Simulation summary

Q: What does r2SCAN meta-GGA give for a neutral V_La center (site 4 of 4) in La9ScSn2 intermetallic (P4/mmm) (cell size N_atoms = 24)?
A: The density of states within about 0.4 eV of the Fermi level is 1.251 states/eV per atom.

Q: What does HSEsol give for a neutral V_Ni center (next to 3 Sc and 6 Sn) in ScNiSn intermetallic (P-62m) (cell size N_atoms = 27)?
A: The density of states within about 0.4 eV of the Fermi level is 0.322 states/eV per atom.